DFT-r2SCAN run on Ca2MgTeO6 (R-3) finished: volume per atom = 12 Å^3/atom
DFT-r2SCAN run on Nb2MoGe (Ama2) finished: volume per atom = 16 Å^3/atom
r²SCAN+rVV10 run on LaTe5 (P4/nmm) finished: volume per atom = 33 Å^3/atom
DFT-r2SCAN run on LuSbTe (P4/nmm) finished: volume per atom = 27 Å^3/atom